Calculated properties

r²SCAN run on tetragonal (P42/nmc) ZrO2, clamped to the polar phase's (101) plane at -2% biaxial strain, in its own lowest orientation (remark: not checked against measurements) finished: shortest pseudocubic lattice parameter = 4.970 Å, intermediate axis length of the pseudocubic unit cell = 5.119 Å, length of the longest pseudocubic cell edge = 5.243 Å
LDA run on monoclinic HfO2 (P21/c) alloyed with Y and P at 9.38% and 9.38% of the metal sites, respectively, σ = 0, single SQS configuration, Hf26Y3P3O64 (remark: not checked against measurements) finished: shortest pseudocubic lattice parameter = 5.110 Å, intermediate axis length of the pseudocubic unit cell = 5.139 Å, length of the longest pseudocubic cell edge = 5.305 Å
r²SCAN run on monoclinic (P21/c) Hf0.5Zr0.5O2 with Co on 6.25% of the cation sites and compensating vacancies on 3.12% of the O sites, stress-free, one quasi-random Hf15Zr15Co2O62 cell (remark: not checked against measurements) finished: shortest pseudocubic lattice parameter = 5.141 Å, intermediate axis length of the pseudocubic unit cell = 5.183 Å, length of the longest pseudocubic cell edge = 5.310 Å
LDA run on titanium-doped tetragonal-phase ZrO2 (P42/nmc), doping level 12.5% of cation sites, in-plane lattice fixed to the polar phase's (001) plane at -2% biaxial strain, most stable orientation of this phase, one Zr28Ti4O64 special quasirandom structure (remark: not checked against measurements) finished: shortest pseudocubic lattice parameter = 4.872 Å, intermediate axis length of the pseudocubic unit cell = 5.062 Å, length of the longest pseudocubic cell edge = 5.082 Å
r2SCAN+rVV10 run on La-substituted Pbca Hf0.5Zr0.5O2 (antipolar orthorhombic), La/(all cations) = 6.25%, compensating O vacancy site fraction = 1.56%, in-plane lattice fixed to the polar phase's (111) plane at +3% biaxial strain, most stable orientation of this phase, one Hf15Zr15La2O63 special quasirandom structure (remark: not checked against measurements) finished: shortest pseudocubic lattice parameter = 5.136 Å, intermediate axis length of the pseudocubic unit cell = 5.148 Å, length of the longest pseudocubic cell edge = 5.322 Å
r²SCAN run on titanium-doped HfO2, monoclinic P21/c polymorph, 12.5% cation-site doping, in-plane lattice fixed to the polar phase's (111) plane at 0% biaxial strain, most stable orientation of this phase, one Hf28Ti4O64 special quasirandom structure (remark: not checked against measurements; the monoclinic phase is strongly distorted) finished: shortest pseudocubic lattice parameter = 5.026 Å, intermediate axis length of the pseudocubic unit cell = 5.137 Å, length of the longest pseudocubic cell edge = 5.388 Å
LDA run on t-phase ZrO2 (P42/nmc) with 6.25% Tb (cation-site basis) and 1.56% compensating O vacancies (O-site basis), σ = 0, single SQS configuration, Zr30Tb2O63 (remark: not checked against measurements) finished: shortest pseudocubic lattice parameter = 5.048 Å, intermediate axis length of the pseudocubic unit cell = 5.058 Å, length of the longest pseudocubic cell edge = 5.098 Å
r2SCAN+rVV10 run on Fe-substituted Pbca ZrO2 (antipolar orthorhombic), Fe/(all cations) = 12.5%, compensating O vacancy site fraction = 3.12%, σ = 0, single SQS configuration, Zr28Fe4O62 (remark: not checked against measurements) finished: shortest pseudocubic lattice parameter = 5.018 Å, intermediate axis length of the pseudocubic unit cell = 5.070 Å, length of the longest pseudocubic cell edge = 5.224 Å
PBEsol run on non-polar orthorhombic (Pbcn) Hf0.5Zr0.5O2 with Mn on 3.12% of the cation sites and compensating vacancies on 1.56% of the O sites, stress-free, one quasi-random Zr16Hf15MnO63 cell (remark: not checked against measurements) finished: shortest pseudocubic lattice parameter = 4.956 Å, intermediate axis length of the pseudocubic unit cell = 5.197 Å, length of the longest pseudocubic cell edge = 5.670 Å
PBEsol run on monoclinic P21/c ZrO2 with 6.25% cation-site Ba doping and 3.12% of O sites vacant for charge compensation, σ = 0, single SQS configuration, Zr30Ba2O62 (remark: not checked against measurements) finished: shortest pseudocubic lattice parameter = 5.114 Å, intermediate axis length of the pseudocubic unit cell = 5.273 Å, length of the longest pseudocubic cell edge = 5.302 Å
LDA run on t-phase Hf0.75Zr0.25O2 (P42/nmc) with 12.5% Al (cation-site basis) and 3.12% compensating O vacancies (O-site basis), σ = 0, single SQS configuration, Hf21Zr7Al4O62 (remark: not checked against measurements; the tetragonal cell is distorted, and is tetragonal only on average) finished: shortest pseudocubic lattice parameter = 4.996 Å, intermediate axis length of the pseudocubic unit cell = 4.999 Å, length of the longest pseudocubic cell edge = 5.101 Å
PBEsol run on Yb-substituted Pbca Hf0.5Zr0.5O2 (antipolar orthorhombic), Yb/(all cations) = 12.5%, compensating O vacancy site fraction = 3.12%, σ = 0, single SQS configuration, Hf14Zr14Yb4O62 (remark: not checked against measurements) finished: shortest pseudocubic lattice parameter = 5.047 Å, intermediate axis length of the pseudocubic unit cell = 5.109 Å, length of the longest pseudocubic cell edge = 5.242 Å
PBEsol run on monoclinic (P21/c) HfO2 with N on 3.12% of the anion sites and F on 3.12% of the anion sites, fully relaxed Hf32O60N2F2 supercell (remark: not checked against measurements) finished: shortest pseudocubic lattice parameter = 5.112 Å, intermediate axis length of the pseudocubic unit cell = 5.174 Å, length of the longest pseudocubic cell edge = 5.281 Å
PBEsol run on tetragonal (P42/nmc) ZrO2 with Gd on 3.12% of the cation sites, Ga on 3.12% of the cation sites and compensating vacancies on 1.56% of the O sites, stress-free, one quasi-random Zr30GdGaO63 cell (remark: not checked against measurements) finished: shortest pseudocubic lattice parameter = 5.076 Å, intermediate axis length of the pseudocubic unit cell = 5.080 Å, length of the longest pseudocubic cell edge = 5.169 Å
r2SCAN+rVV10 run on antipolar orthorhombic HfO2 (Pbca) with 6.25% of the cations replaced by Sc and 3.12% of the anions by F, σ = 0, single SQS configuration, Hf30Sc2O62F2 (remark: not checked against measurements) finished: shortest pseudocubic lattice parameter = 4.991 Å, intermediate axis length of the pseudocubic unit cell = 5.054 Å, length of the longest pseudocubic cell edge = 5.217 Å
PBEsol run on monoclinic P21/c HfO2 with 3.12% cation-site Mg doping and 1.56% of O sites vacant for charge compensation, in-plane lattice fixed to the polar phase's (111) plane at 0% biaxial strain, most stable orientation of this phase, one Hf31MgO63 special quasirandom structure (remark: not checked against measurements; the monoclinic phase is strongly distorted) finished: shortest pseudocubic lattice parameter = 5.047 Å, intermediate axis length of the pseudocubic unit cell = 5.157 Å, length of the longest pseudocubic cell edge = 5.379 Å